Calculated properties

ZnO(10-10)–Mg2La interface | r2SCAN | areal energy density of the interface -6.85 J/m2